First-principles data

isolated slab with 6 metal-atom layers built from bulk P21/c HfO2 in the (-111) orientation, bare, doped with 1 Nb for Hf and 1 N for O per 44 Å² cell, dopants in the outermost cation layer | r2SCAN+rVV10 (remark: not checked against measurements) | shortest distance from Nb to N 1.88 Å | mean change in the bond vectors far from the dopants 0.00 Å